First-principles data

HSE06 hybrid DFT run on bixbyite In2O3 (space group Ia-3), Mg on In's site next to N on O's site, charge +1, spin 1/2, on the In site with 6 O at a mean 2.19 Å, about C1 symmetry, nucleus: In with 5 O at 2.12 to 2.24 Å and 1 N at 2.29 Å, 2.29 Å from the atom with the most spin (remark: the isotropic part lacks core polarization) finished: principal ¹¹⁵In hyperfine value (smallest in size) = -105 MHz, principal ¹¹⁵In hyperfine value (middle in size) = -112 MHz, principal ¹¹⁵In hyperfine value (largest in size) = -115 MHz